Crystal & Case & Method & Remark & C_Q(⁷¹Ga) [MHz] \\
\hline
amorphous InGaZnO$_4$ generated with a cooling rate of 270 K/ps & Ga atom (bonded to 4 O at 1.83 to 1.87 Å), pristine, quenched model 7 & HSE06 on r2SCAN geometries & such values missed their lab check; a learned potential made the glass & -9.3 \\